Calculated properties

DFT-r2SCAN run on NbCu2Al (#123) finished: lowest zone-center optical phonon frequency (negative if imaginary) = 151.9 cm-1
DFT (LDA) run on ZnAsP (#156) finished: lowest zone-center optical phonon frequency (negative if imaginary) = 122.8 cm-1
MACE-MPA-0 (machine-learned potential) run on Ti4CuAl (P4/mmm) finished: lowest zone-center optical phonon frequency (negative if imaginary) = 107.3 cm-1
DFT-PBEsol run on Y2Pt2O5 (#84) finished: lowest zone-center optical phonon frequency (negative if imaginary) = 102.8 cm-1